Simulation summary

formula & system & theory & remark & activation barrier from the separately adsorbed reactants [eV] \\
\hline
reaction MoCp2Cl2* + O* → Mo(cyclo[CCHCHCHCH])CpCl2* + OH* on Mo(110) precovered with 9.1 O per nm² & simulation cell of 1.75 nm² in the surface plane & RPBE//rev-vdW-DF2 & the barrier may be far too high, as the path may not begin at the reactant's lowest pose & 1.91 \\